Calculations on the vacancy–nitrogen complex (v_P–N_P) in cubic indium monophosphide [F-43m] with HSE06 hybrid DFT yield a binding energy Eb (N_P⁰ + v_P³⁺ -> (N_P–v_P)³⁺, positive = bound) of 0.13 eV, a binding energy Eb (N_P⁰ + v_P⁺ -> (N_P–v_P)⁺, positive = bound) of 0.09 eV and a binding energy Eb (N_P⁰ + v_P⁻ -> (N_P–v_P)⁻, positive = bound) of 0.20 eV.
Calculations on the hydrogen–carbon complex (Hᵢ–C_Al) in α-aluminum(III) oxide [R-3c] with HSE06 hybrid DFT (remark: C_Al–H_i(-4) can rearrange into a lower defect; some electrons of C_Al–H_i(-4) may be the host's own; C_Al–H_i(-4) may not be converged; the host may rearrange around C_Al(-3)) yield a binding energy Eb (C_Al³⁻ + Hᵢ⁻ -> (C_Al–Hᵢ)⁴⁻, positive = bound) of 2.04 eV.
Calculations on the hydrogen–zinc complex (Hᵢ–Zn_Ga) in monoclinic gallium sesquioxide with HSE06 hybrid DFT yield a binding energy Eb (Zn_Ga⁰ + Hᵢ⁺ -> (Zn_Ga–Hᵢ)⁺, positive = bound) of 0.43 eV and a binding energy Eb (Zn_Ga⁻ + Hᵢ⁺ -> (Zn_Ga–Hᵢ)⁰, positive = bound) of 0.74 eV.
Calculations on Be on Si's site next to Cl on C's site in 4H-SiC [P63mc] with r2SCAN meta-GGA yield a binding energy Eb (Be_Si²⁻ + Cl_C³⁺ -> (Be_Si–Cl_C)⁺, positive = bound) of 4.47 eV, a binding energy Eb (Be_Si²⁻ + Cl_C²⁺ -> (Be_Si–Cl_C)⁰, positive = bound) of 3.68 eV and a binding energy Eb (Be_Si²⁻ + Cl_C⁺ -> (Be_Si–Cl_C)⁻, positive = bound) of 3.02 eV.
With HSE06 hybrid DFT, we obtain for the vacancy–carbon complex (v_O–C_O) in bixbyite diindium trioxide (remark: C_O–v_O(+8) may not be converged; the host may rearrange around C_O–v_O(+8); C_O(+6) may not be converged) a binding energy Eb (Fermi level at the host's own trapped hole's level, positive = bound) of -2.73 eV.
With HSE06 hybrid DFT, we obtain for O on As's site next to interstitial H in zinc-blende AlAs [F-43m] a binding energy Eb (Fermi level at the valence band maximum, positive = bound) of 0.19 eV, a binding energy Eb (Fermi level in the middle of the gap, positive = bound) of 1.84 eV, a binding energy Eb (Fermi level at the conduction band minimum, positive = bound) of 0.52 eV and a binding energy Eb (neutral defects, positive = bound) of 2.79 eV.
Calculations on the magnesium–boron complex (Mg_Si–B_Si) in low quartz (silicon(IV) oxide) with PBE0 (remark: the host may rearrange around Mg_Si(0)) yield a binding energy Eb (B_Si⁰ + Mg_Si⁰ -> (B_Si–Mg_Si)⁰, positive = bound) of 2.95 eV and a binding energy Eb (B_Si⁻ + Mg_Si⁰ -> (B_Si–Mg_Si)⁻, positive = bound) of 1.59 eV.
With HSE06 hybrid DFT, we obtain for the vacancy–vacancy complex (v_S–v_Mo) in 2H-moly disulfide a binding energy Eb (v_Mo⁰ + v_S⁰ -> (v_Mo–v_S)⁰, positive = bound) of 2.24 eV and a binding energy Eb (v_Mo⁻ + v_S⁻ -> (v_Mo–v_S)²⁻, positive = bound) of 2.14 eV.
With HSE06 hybrid DFT, we obtain for the vacancy–tungsten complex (v_Zr–W_Hf) in ordered Hf₀.₅Zr₀.₅O₂ [Pc] (atomically ordered alloy) (remark: some electrons of W_Hf–v_Zr(-8) may be the host's own; W_Hf–v_Zr(-8) may not be converged; the host may rearrange around W_Hf–v_Zr(-8); some electrons of W_Hf(-6) may be the host's own; W_Hf(-6) may not be converged; the host may rearrange around W_Hf(-6); v_Zr can rearrange into a lower defect; a level of W_Hf–v_Zr may be missing) a binding energy Eb (Fermi level at the conduction band minimum, positive = bound) of -1.48 eV.
Calculations on In on Ga's site next to Si on Ga's site in zinc-blende GaAs [F-43m] with HSE06 hybrid DFT yield a binding energy Eb (Fermi level at the valence band maximum, positive = bound) of 0.02 eV, a binding energy Eb (Fermi level in the middle of the gap, positive = bound) of 0.02 eV, a binding energy Eb (Fermi level at the conduction band minimum, positive = bound) of 0.02 eV and a binding energy Eb (neutral defects, positive = bound) of 0.02 eV.
With HSE06 hybrid DFT, we obtain for the phosphorus–silver complex (P_Te–Ag_Cd) in zinc-blende cadmium(II) telluride [F-43m] a binding energy Eb (Ag_Cd⁰ + P_Te⁻ -> (Ag_Cd–P_Te)⁻, positive = bound) of 0.13 eV and a binding energy Eb (Ag_Cd⁻ + P_Te⁻ -> (Ag_Cd–P_Te)²⁻, positive = bound) of -0.54 eV.
With r2SCAN meta-GGA, we obtain for the vacancy–vacancy complex (v_O–v_O) in tetragonal germanium(IV) oxide a binding energy Eb (v_O⁰ + v_O²⁺ -> (v_O–v_O)²⁺, positive = bound) of 1.95 eV, a binding energy Eb (v_O⁰ + v_O⁺ -> (v_O–v_O)⁺, positive = bound) of 1.62 eV and a binding energy Eb (v_O⁰ + v_O⁰ -> (v_O–v_O)⁰, positive = bound) of 1.15 eV.
With HSE06 hybrid DFT, we obtain for Sn on Si's site next to interstitial Co in diamond cubic Si [Fd-3m] a binding energy Eb (Fermi level at the valence band maximum, positive = bound) of 0.01 eV, a binding energy Eb (Fermi level in the middle of the gap, positive = bound) of 0.01 eV, a binding energy Eb (Fermi level at the conduction band minimum, positive = bound) of -0.04 eV and a binding energy Eb (neutral defects, positive = bound) of -0.04 eV.
Calculations on the titanium–silicon complex (Ti_Hf–Si_Hf) in hafnium(IV) oxide [Pca2₁] with HSE06 hybrid DFT (remark: Si_Hf–Ti_Hf(-4) may not be converged) yield a binding energy Eb (Fermi level at the conduction band minimum, positive = bound) of -0.34 eV.
Calculations on the vacancy–magnesium complex (v_O–Mg_Zr) in monoclinic zirconium(IV) oxide [P2₁/c] with HSE06 hybrid DFT (remark: the host may rearrange around Mg_Zr–v_O(+2)) yield a binding energy Eb (Mg_Zr⁰ + v_O²⁺ -> (Mg_Zr–v_O)²⁺, positive = bound) of 0.95 eV.
Calculations on the silicon–carbon complex (Si_Ga–C_Ga) in hexagonal gallium mononitride with r2SCAN meta-GGA yield a binding energy Eb (C_Ga⁺ + Si_Ga⁺ -> (C_Ga–Si_Ga)²⁺, positive = bound) of 0.00 eV.
Calculations on the yttrium–yttrium complex (Y_Ca–Y_Ca) in fluorite calcium difluoride with HSE06 hybrid DFT yield a binding energy Eb (Y_Ca⁺ + Y_Ca⁺ -> (Y_Ca–Y_Ca)²⁺, positive = bound) of -0.50 eV.
Calculations on the titanium–phosphorus complex (Ti_Si–P_Si) in β-trisilicon tetranitride with HSE06 hybrid DFT yield a binding energy Eb (P_Si⁺ + Ti_Si⁰ -> (P_Si–Ti_Si)⁺, positive = bound) of 0.18 eV, a binding energy Eb (P_Si⁺ + Ti_Si⁻ -> (P_Si–Ti_Si)⁰, positive = bound) of 0.94 eV and a binding energy Eb (P_Si⁻ + Ti_Si⁻ -> (P_Si–Ti_Si)²⁻, positive = bound) of 0.20 eV.
With PBE0, we obtain for the vacancy–vacancy complex (v_N–v_B) in boron nitride [F-43m] (remark: v_B(-3) may not be converged; v_N can rearrange into a lower defect) a binding energy Eb (v_B³⁻ + v_N⁺ -> (v_B–v_N)²⁻, positive = bound) of 4.08 eV.
With HSE06 hybrid DFT, we obtain for As on Si's site next to As on Si's site in zinc-blende SiGe [F-43m] (an ordered alloy) (remark: As_Si–As_Si can rearrange into a lower defect) a binding energy Eb (Fermi level at the conduction band minimum, positive = bound) of -0.09 eV and a binding energy Eb (neutral defects, positive = bound) of -0.09 eV.
Calculations on the carbon–magnesium complex (Cᵢ–Mg_C) in cubic diamond (carbon) with HSE06 hybrid DFT (remark: Mg_C–C_i(+1) has rearranged away from the named sites) yield a binding energy Eb (Mg_C⁺ + Cᵢ⁰ -> (Mg_C–Cᵢ)⁺, positive = bound) of 6.64 eV.